First-principles data

[harmonic transition-state theory on r2SCAN+rVV10//rev-vdW-DF2] cyclo[CH2CH2CH2CHCH]* + * → cyclo[CH2CH2CHCHCH]* + H* on RhAl(110) (Al/Rh-terminated) (remark: the same calculation in rev-vdW-DF2 missed its lab check on barriers): log10 k_fwd (s⁻¹) at 200 °C = 5.9, log10 k_fwd (s⁻¹) at 300 °C = 7.2, log10 k_fwd (s⁻¹) at 400 °C = 8.2, log10 kb (s⁻¹ per site, unit coverages) at 300 °C = 6.8, log₁₀ of the surface reaction probability per collision from the gas phase at 300 °C = 0.0
[ωB97M-V/SMD//B3LYP-D4] aqueous-phase reaction of HF with SiH2(NH2)–NHSiH3 (hydrogen-rich nitride or polysilazane cluster model) that breaks the Si–N bond, 3 additional explicit H₂O, etchant at 1 mol L⁻¹, associative reaction path (remark: this method missed its lab check; probably overstates the barrier, as another protonated group would leave first; ωB97M-V's Si-N barriers are far below those from measured etch rates): maximum Gibbs energy rise from the reactants or any minimum to a later transition state at 25 °C = 65.0 kJ/mol, log10 of the reaction rate per bond in 1/s from the Eyring equation at 25 °C with 1 M etchant = 1.4, base-10 logarithm of the second-order rate constant per bond in L/(mol·s) from the Eyring equation at 25 °C and infinite dilution = 9.0
[transition-state theory on rev-vdW-DF2//r2SCAN+rVV10 (no better than guessing on published processes)] bare Ru(0001) against SiOCH (modelled by methylated amorphous SiO2 with 2.8 Si-CH3 and 1.4 OH per nm²), initial uptake of RuO4 after the inhibitor butyl(dimethylamino)dimethylsilane (100 Pa; a full layer wherever it stays), gas-phase precursor at a pressure of 10 Pa (remark: this method missed its lab check on sticking probabilities; first steps on ideal surfaces, not a film's selectivity; one patch of a glass that a learned potential made; the slab may have a lower form; this approach missed its lab check on selectivity; uptake on Ru(0001) may be too high; uptake on SiOCH may be too low): log10 uptake rate on Ru(0001) minus log10 uptake rate on SiOCH at 150 °C = 9.9, log10 uptake rate on Ru(0001) minus log10 uptake rate on SiOCH at 250 °C = 8.9
[r2SCAN+rVV10] H2S(ads) on clean Mo(110), undissociated, 0.89 molecules/nm² (remark: at best metastable, as a reacted form is lower in r2SCAN+rVV10): sum of the net atomic Bader charges over the adsorbate = -0.22 e, ΔΦ_ads = -0.60 eV
[a collision-limit estimate on ωB97M-V//PBE0-D3(BJ) with Lindemann falloff] the gas-phase reaction cyclo[CH2CH2CH2CH2CH2] → cyclo[CH2CH2CH2CH2CH] + H (remark: not checked against measurements): log10 of the upper limit to the rate constant in s⁻¹ at 300 °C in 100 Pa of N2 = -18.5
[r2SCAN+rVV10] hydroxylated MgO(111) with 13.1 bridging OH per nm², reaction OH* + aniline → NHPh* + H2O (surface group's replacement), in-plane supercell area 0.91 nm² (remark: not checked against measurements; a lower path may exist; includes a rearrangement after desorption; the product isn't quite the equation's): energetic span of the reaction path, desorption included (largest rise from any state to a later one) = 2.64 eV
[ωB97M-V//ωB97X-D3(BJ)] gaseous InMe2(OMe), name: methoxodimethylindium (remark: not checked against measurements): VIE = 9.10 eV, ionization energy (adiabatic) = 8.23 eV, electron affinity E(optimized neutral) − E(optimized anion) = 0.49 eV, VDE of the anion = 1.35 eV
[DFT (r2SCAN)] monoclinic HfO2 in #14, vanadium incorporated on the Hf sublattice, minimum-energy configuration at every charge state (remark: the supercell may bias an open shell's anisotropy; not checked against measurements): minimum eigenvalue of the elastic dipole tensor P(q = -1), electron chemical potential at the VBM (positive for a defect that expands the host) = -6.9 eV, intermediate principal value of the force dipole tensor (elastic dipole, positive for dilation of the crystal) in the -1 charge state, EF at the valence band top = -4.9 eV, highest principal component of the elastic dipole tensor, P_max (charge state -1, Fermi level at the valence band maximum, positive for expansion of the host) = -0.3 eV
[r2SCAN ΔSCF] amorphous InGaZnO_x (In/Ga/Zn molar ratio 3/1/1), O atom (neighbours Zn at 1.95 Å (which has 4 O), In at 2.08 Å (4 O), In at 2.20 Å (6 O), Zn at 2.22 Å (5 O); 2.69 Å from the defect) at an O vacancy holding one H (charge +1; as H on metal; the missing O was bonded to 1 In and 3 Zn; nearest metals In at 2.0 Å, Zn at 2.1 Å, Zn at 2.2 Å, Zn at 2.7 Å and Zn at 3.2 Å) (remark: not checked against measurements; a learned potential made the glass; without the cell's charged background, about 0.2 eV higher per unit of positive charge): oxygen 1s core-level binding energy minus its mean value in the film without defects = 0.09 eV
[LAK on r2SCAN geometries] low-density a-InGaZnO4 model with ρ = 5.24 g·cm⁻³, In atom (neighbours O at 2.14, 2.15, 2.20, 2.20, 2.35 and 2.59 Å; nearest metal Ga at 3.00 Å; 5.25 Å from the defect) at an O vacancy (charge +1; the missing O was bonded to 2 Ga and 1 Zn; nearest metals Ga at 1.7 Å, Ga at 1.8 Å, Zn at 3.3 Å, Ga at 3.9 Å and In at 3.9 Å) (remark: a learned potential made the glass; this form is never the stable one in HSE06): s-projected atomic spin population (PAW sphere) = 0.001 electrons, np↑ − np↓ within the atomic PAW sphere = 0.001 electrons, spin-up minus spin-down d occupation in the atom's PAW sphere = 0.001 electrons
[hybrid DFT (HSE06)] interstitial hydrogen in amorphous indium gallium zinc oxide (In:Ga:Zn = 3:1:2), N = 168 atoms, sample 3 (remark: a learned potential made the glass; the activation energy is too high, to judge by measurements; corrected for the glass's own relaxation): minimax barrier for long-range diffusion starting at the lowest-energy site, charge state +1 = 1.38 eV
[rev-vdW-DF2] fluorine adatom on the (111) surface of copper (remark: this method missed its lab check on binding energies): adsorption Gibbs free energy ΔG_ads(T, p) at T = 200 °C and p = 10 Pa, harmonic approximation = -3.07 eV, adsorption Gibbs free energy ΔG_ads(T, p) at T = 300 °C and p = 10 Pa, harmonic approximation = -2.86 eV, adsorption Gibbs free energy ΔG_ads(T, p) at T = 400 °C and p = 10 Pa, harmonic approximation = -2.66 eV
[HSE06 on r2SCAN geometries] amorphous In-Ga-Zn oxide (In:Ga:Zn = 1:3:6), O atom (bonded to 2 Ga and 1 Zn; 3.04 Å from the defect) at an O vacancy (charge +2; the missing O was bonded to 1 Ga and 3 Zn; nearest metals Zn at 2.1 Å, Ga at 2.3 Å, Zn at 2.5 Å, Zn at 2.6 Å and Zn at 3.1 Å) (remark: such values missed their lab check; a learned potential made the glass; includes a lasting rearrangement of the glass): C_Q (e²qQ/h) of ¹⁷O = 5.33 MHz
[transition-state theory on ωB97M-V//r2SCAN+rVV10 with a CCSD(T) cluster correction] bilayer-stepped 4H-SiC(0001), otherwise H-saturated, reaction SiH3* → SiH2* + H* (decomposition of an adsorbed fragment; the group's H moves to a surface C atom that is two bonds from its site) at two neighbouring atoms of a step's edge (C-SiH3 and bare C), in-plane supercell area 2.62 nm² (remark: r2SCAN+rVV10 missed its lab check on barriers): log10[k(1100 °C)/s⁻¹] = 10.2, log10[k(1350 °C)/s⁻¹] = 10.6, log10[k(1600 °C)/s⁻¹] = 11.0
[hybrid DFT (HSE06)] α-quartz O2Si, H interstitial, charge 0, spin 1/2, about C2 symmetry, nucleus: Si with 4 O at 1.61 Å, 2.81 Å from the atom with the most spin, mean of 2 alike (remark: this charge is never the stable one; the isotropic part lacks core polarization): weakest principal silicon-29 hyperfine coupling = 0.13 MHz, ²⁹Si hyperfine parameter A2 (principal values ordered by magnitude) = 2.01 MHz, largest-magnitude principal component of A(²⁹Si) = 2.17 MHz
[DFT-PBEsol] Al2LuNi in #63, relaxed using the r2SCAN functional, a the shortest axis and b the longest: Fermi velocity averaged over the Fermi surface = 5.45 ×10⁵ m/s
[RPBE//rev-vdW-DF2] CH3CCH/Ru(10-11) (remark: the same calculation in rev-vdW-DF2 missed its lab check): adsorbate binding energy (negative = attractive) = -2.32 eV, ΔE_form (ref. CH4(g) and H2(g)) = 2.64 eV
[a collision-limit estimate on ωB97M-V//PBE0-D3(BJ)] gas-phase reaction Ag(NEtMe) → Ag + NEtMe (remark: not checked against measurements): log10 of an upper bound on the high-pressure rate constant in s⁻¹ at 200 °C = 3.0, log10 of an upper bound on the high-pressure rate constant in s⁻¹ at 300 °C = 5.3, log10 of an upper bound on the high-pressure rate constant in s⁻¹ at 400 °C = 6.9
[DFT (r2SCAN)] amorphous ternary oxide containing indium and gallium in a mole ratio of 2 to 1, Ga atom (bonded to 4 O; to 5 O without the defect; 2.49 Å from the defect) at an O vacancy (charge 0; the missing O was bonded to 1 In and 2 Ga; nearest metals In at 1.7 Å, Ga at 1.8 Å, Ga at 2.5 Å, Ga at 3.3 Å and In at 3.4 Å) (remark: such values missed their lab check; a learned potential made the glass; includes a lasting rearrangement of the glass): C_Q (e²qQ/h) of ⁷¹Ga = 21.5 MHz, asymmetry parameter of the nuclear quadrupole interaction = 0.66
[r2SCAN-D4//ωB97X-D3(BJ)] the gas-phase dissociative electron attachment e⁻ + SiBr(NMe2)3 → Si(NMe2)3 + Br⁻ (remark: not checked against measurements): minimum energy thermochemically required for the reaction at 0 K = 0.92 eV
[DFT (r2SCAN)] TaIrSi in Pnma, r2SCAN structure, axes b < a < c: ρ₀λ product along a (constant mean free path approximation) = 51.4 ×10⁻¹⁶ Ω m², (ρ₀λ)_b, constant mean free path = 35.9 ×10⁻¹⁶ Ω m², (ρ₀λ)_c, constant mean free path = 59.8 ×10⁻¹⁶ Ω m², product of bulk resistivity and electron mean free path ρ0λ (constant λ, conductivity averaged over directions) = 46.9 ×10⁻¹⁶ Ω m²
[hybrid DFT (HSE06)] monoclinic Ga2O3, C interstitial, minimum-energy configuration at every charge state (remark: not checked against measurements): change in defect formation energy at -1.5% volumetric strain under hydrostatic deformation, charge state 0 = 228 meV, change in defect formation energy at +1.5% volumetric strain under hydrostatic deformation, charge state 0 = -226 meV, ΔE_form (-2% biaxial strain, (001) plane, q = 0) = 392 meV, ΔE_form (+2% biaxial strain, (001) plane, q = 0) = -371 meV, strain-induced shift in formation energy for charge state q = 0, uniaxial stress along [100], ε = -1% = 27 meV, strain-induced shift in formation energy for charge state q = 0, uniaxial stress along [100], ε = +1% = -26 meV
[hybrid DFT (HSE06)] Si dangling bond (backed by one Ge, one O and one Si) with added OH near the interface of HfO2/SiO2 on Si0.5Ge0.5(001) strained to Si, interface 1 (upper (001) face of Si0.5Ge0.5 under SiO2), 0.6 Å into Si0.5Ge0.5 (remark: one site in one model; the site was built around H, so may be tight; a lower structure may be missing; not checked against measurements): binding energy with respect to a gas-phase OH radical, positive when bound, with charge q = 0 before and after = 4.85 eV, binding energy (positive if bound) relative to a free OH radical (Fermi level at the VBM of Si0.5Ge0.5) = 4.85 eV, binding energy (positive if bound) relative to a free OH radical (Fermi level at mid-gap of Si0.5Ge0.5) = 4.85 eV, binding energy (positive if bound) relative to a free OH radical (Fermi level at the CBM of Si0.5Ge0.5) = 4.85 eV
[RPBE//r2SCAN+rVV10] pristine tetragonal SrTiO3(001) with SrO termination, etch step *Sr + *OH + HBr(g) → *Sr-Br + H2O(g) (HBr turning OH into H2O, with its Br going to Sr; once the site has reacted with 1 HBr), 1.21 nm² slab cell (remark: not checked against measurements): ΔE_rxn (separated reactants → separated products) = -1.16 eV